| compound | space group | system | method | remark | result |
|---|---|---|---|---|---|
| rhombohedral CGePb2 | #160 | - | DFT-r2SCAN | - | density of states within about 0.2 eV of the Fermi level 0.222 states/eV per atom; mean Fermi velocity 5.758 10⁵ m/s |
| rhombohedral Ga4RhRu2Sc | #166 | aluminum-on-gallium substitution (next to 6 Ga, 3 Rh, 4 Ru and 1 Sc), 1 out of 16 | DFT-r2SCAN | - | substitution energy -0.69 eV |
| tetragonal CoMnZn2 | #139 | - | SevenNet-l3i5 (machine-learned potential) | doubtful: it relaxed to a cell whose proportions differ from the given one's by over 8% | lowest optical phonon at the zone centre (negative if imaginary) 146.7 cm⁻¹ |
| tetragonal Ba2H2Te | #139 | (100)-oriented surface, t_film = 13.0 Å | DFT-HSE06 | - | electron affinity 1.70 eV |
| TiPt2Al | - | (110) film, about 8 Å thick, with Sn for the outermost Al | DFT-HSE06 | - | calculated band gap 0.00 eV |
| tetragonal AlNaSi | #129 | zinc-on-silicon substitution, 1 out of 8 | LAK | - | density of states within about 0.4 eV of the Fermi level 0.208 states/eV per atom |
| wurtzite-derived BeN2Si | - | (100)-oriented surface, t_film = 12.4 Å | DFT-r2SCAN | - | calculated smallest direct gap 2.884 eV |
| B2 BeTi | - | neutral beryllium vacancy, 64-atom supercell, Be-rich conditions | r2SCAN+D3(BJ)-ATM | - | formation energy 1.88 eV |
| monoclinic As2Ga4PSb | #6 | selenium-on-arsenic substitution (site 1 of 2), 1 out of 8 | DFT-HSE06 | doubtful | substitution energy 0.58 eV |
| monoclinic H3Li2N2Na | #6 | carbon-on-nitrogen substitution (4-fold site), 1 out of 8 | optB88-vdW | - | calculated gap between filled and empty levels 0.278 eV |
| hexagonal AlB8Nb2Ta | #191 | tungsten-on-tantalum substitution, 1 out of 4 | DFT-r2SCAN | - | substitution energy 1.81 eV |
| monoclinic Bi2O7Si2 | #12 | - | SG4 | - | mean electron effective mass 0.75 electron masses |
| hexagonal RbS4TlY2 | #187 | (11-20)-oriented surface, t_film = 4.0 Å | DFT-PBEsol | - | electron affinity 2.55 eV |
| rhombohedral Ba6Mo3O18W | #146 | - | PET-OMAD-S (machine-learned potential) | - | bulk modulus 74 GPa |
| KLaSSe | R3m | (11-20) surface, 4.3 Å film | r2SCAN+SOC | doubtful: it includes the strain energy of another functional's geometry | surface energy 0.56 J/m² |
| Ga3Al2BAs6 | P3m1 | Ge substituting for Al (site 1 of 2), 1 in 6 | DFT (LDA) | doubtful | net spin moment of the cell 0.171 μB; largest spin moment on one atom 0.024 μB |
| monoclinic AgGaMgSe3 | #8 | - | DFT-PBEsol | - | shear modulus (Hill average) 15.03 GPa; Young's modulus (Hill average) 41.27 GPa; Poisson's ratio (Hill average) 0.373 |
| AgCu2MnSe4 | I-42m | - | OFR2 | - | density of states within about 0.4 eV of the Fermi level 0.551 states/eV per atom; spin polarisation near the Fermi level 42.52 %; largest spin moment on one atom 2.916 μB |
| rhombohedral O3Te | #167 | lutetium-on-tellurium substitution, Lu doping level: 25% | TPSS | - | net spin moment of the cell 3 μB; largest spin moment on one atom 0.410 μB |
| Li2UN2 | P-3m1 | (11-20) surface, 3.4 Å film | DFT-HSE06 | - | ionization potential 2.42 eV |
| MoV6 | - | film, in (100) orientation,, slab thickness ca. 9 Å, Miller indices {332} in the underlying cubic lattice, Nb substitution at the outermost V positions | DFT-HSE06 | - | density of states within about 0.2 eV of the Fermi level 0.799 states/eV per atom |
| tetragonal BaSSe2 | #113 | (100)-oriented surface, t_film = 7.1 Å | HSE03 | - | calculated band gap 2.02 eV |
| cubic NbRhRuSc | #216 | - | DFT-PBEsol | - | elastic constant C44 69.29 GPa; Poisson's ratio (Hill average) 0.400; longitudinal speed of sound in a polycrystal 5.356 km/s; transverse speed of sound in a polycrystal 2.188 km/s; elastic Debye temperature 294.3 K |
| monoclinic CoNaNi2O6 | #12 | (010)-oriented surface, t_film = 12.5 Å | LDA+U | - | calculated band gap 0.98 eV |